DFT results

[r2SCAN] manganese titanium oxide MnTi₃O₇ (P2₁/m): net magnetic moment = 0.00 μB per atom
[r2SCAN] bismuth aluminum oxide BiAlO₃ (R3m): density = 8.435 g/cm³, mean distance to the nearest neighbour = 1.941 Å, lattice constant a = 5.369 Å, lattice constant c = 6.717 Å, mean distance from the Bi site to its 3 nearest neighbours = 2.257 Å [measured: BiAlO3 (perovskite, R3c): density 8.201 g/cm³ (from unit-cell volume)]
[PBEsol] copper scandium gallium oxide Cu₂ScGaO₄ (P3̄m1): bulk modulus = 157 GPa
[PBE+D3(BJ)] LiNbO₂ (lithium niobite) (P3m1), at 4 GPa: density of states within about 0.4 eV of the Fermi level = 0.268 states/eV per atom